Computed values

We ran RPBE on r2SCAN+rVV10 geometries on a shorted capacitor of wurtzite Al0.67Sc0.33N (0001) between Ti-ended TiN(111) electrodes (8 cation planes thick, ordered alloy with zigzag chains of the rarer cation, rock-salt TiN strained to fit the film, abrupt single-domain model, with Ru in place of the metal of the electrode's first plane at its top interface, polarized toward the top interface) (remark: not checked against measurements; the electrode is strained by up to 5.6%) and found that its shift of the top interface's electron barrier from the unmodified interface's is -0.04 eV. We ran PBEsol on r2SCAN+rVV10 geometries on a shorted capacitor of polar (Pca21) Hf0.5Zr0.5O2 (111) between Ru(0001) electrodes (6 cation planes thick, ordered alloy, hcp Ru strained to fit the film, abrupt single-domain model, polarization counted from cubic fluorite, with Pt in place of the metal of the electrode's first plane at its top interface, polarized toward the top interface) (remark: not checked against measurements) and found that its shift of the top interface's electron barrier from the unmodified interface's is 0.08 eV.